DFT results

When Nb<sub>3</sub>TiC<sub>2</sub>Sn<sub>2</sub> [P3m1, trigonal] is calculated with r2SCAN meta-GGA, the mean density of states in a window of roughly ±0.4 eV centred on E<sub>F</sub> is 0.507 states/eV per atom.
When Hf<sub>Sn</sub> in SnZrS<sub>2</sub>Se<sub>2</sub> [P-3m1, trigonal] (1 out of 4) is calculated with r²SCAN+D3(BJ), the substitution energy E<sub>sub</sub> is -3.29 eV.
We ran HSE06 hybrid DFT on Ca<sub>2</sub>AsH [P4/nmm, tetragonal] and found that its a is 4.415 Å, its c is 8.219 Å, its crystallographic density D<sub>x</sub> is 3.235 g/cm^3, its mean nearest-neighbour (NN) spacing is 2.441 Å and its minimum distance between any two atoms is 2.223 Å.
When the (010) surface plane of SnAuSbTe<sub>3</sub> [P2<sub>1</sub>/m, monoclinic] (6.4 Å thin film) is calculated with vdW-DF2 (remark: doubtful: it includes the strain energy of another functional's geometry), the γ<sub>surf</sub> is 0.09 J m⁻².
When Co substituting for Ni in Hf3Fe2Ni [P4/mmm] (1 in 4) is calculated with DFT (PBEsol), the substitution energy E<sub>sub</sub> is 0.06 eV.
We ran r2SCAN meta-GGA on Cd<sub>2</sub>Ag<sub>3</sub>CuI<sub>8</sub> [C2, monoclinic] and found that its volume is 37.1 A^3/atom.
We ran PET-MAD-S 1.6 (machine-learned potential) on the (010) surface plane of In<sub>2</sub>Pt<sub>3</sub>Sb [Cmcm, orthorhombic] (3.5 Å thin film) and found that its γ<sub>surf</sub> is 0.84 J m⁻².
When V<sub>Ga</sub><sup>×</sup> (site 6 of 6) in Ga<sub>6</sub>Se<sub>5</sub>S [P3m1, trigonal] (calculated in a cell of 36 atoms) is calculated with r²SCAN+rVV10 (remark: doubtful), the total spin moment per cell is 0.125 Bohr magnetons and the largest local spin magnetic moment μ<sub>spin</sub> is 0.008 Bohr magnetons.